DFT results

wurtzite AlN in P63mc, B on Al's site next to C on N's site by HSE06 (remark: B_Al–C_N(+5) has rearranged away from the named sites; B_Al–C_N(+5) may not be converged; B_Al–C_N(+3) has rearranged away from the named sites) => (3+/5+) defect level above the top of the valence band 0.49 eV, (3+/5+) defect level below the bottom of the conduction band 5.10 eV